Computed values

When MnTi2O6 in P42/mnm is calculated with r2SCAN+U, the shear modulus is 121 GPa and the Young's modulus is 310 GPa.